Simulation summary

r²SCAN+rVV10 gives SrRh4Bi12 [Im-3, cubic] a bulk modulus B0 of 81 GPa.

DFT-r2SCAN gives Ba2IrO4 [P4/mmm] an O quadrupolar coupling constant CQ (absolute value) of 3.55 MHz and a frequency of the uppermost O NQR line of 1.06 MHz.

DFT-HSE06 predicts that CaNiTi(PO4)3 [R3c, rhombohedral] has a theoretical bandgap of 0.00 eV.

r²SCAN+U gives InVF6 [P-31c, trigonal] a local magnetic moment on V of 1.55 μ_B.

r²SCAN+U gives Ba4CuRe2O12 [C2/m] a net magnetic moment μ of 0.05 Bohr magnetons per atom.

DFT-r2SCAN predicts that Sc6ZnSn2 [P-62m, hexagonal] has a Sc spin moment magnitude (with SOC) of 0.45 μ_B and a total spin moment (SOC included) of 4.87 μB per formula unit.

r²SCAN+U predicts that CsSrCrO4 [P21/m] has a magnetization of 0.085 T.

DFT-r2SCAN predicts that Li2GaBO4 [I-4, tetragonal] has a shortest B–O distance of 1.49 angstrom, a shortest Ga–O distance of 1.84 angstrom and a shortest Li–O distance of 1.92 angstrom.